Computed values

The (100) surface of Sn3P4 (P-43m) was studied in r2SCAN meta-GGA, where its surface energy γ equals 0.45 J/m2.
TaMoN2 (10-10) (P-6m2) was studied in r2SCAN meta-GGA, where its surface energy γ equals 1.66 J/m2.